Calculated properties

transition-state theory on r²SCAN+rVV10 gives a single Mo adatom on Cu(111) with In in a quarter of its top layer (remark: not checked against measurements; functionals disagree on its spin; the added element's arrangement is assumed; the prefactor is assumed, and may be tenfold off) a surface exchange rate per path for the adatom at 25 °C of 3.1e-06 s⁻¹, a surface exchange rate per path for the adatom at 100 °C of 0.012 s⁻¹, a surface exchange rate per path for the adatom at 250 °C of 140 s⁻¹ and a surface exchange rate per path for the adatom at 400 °C of 25000 s⁻¹.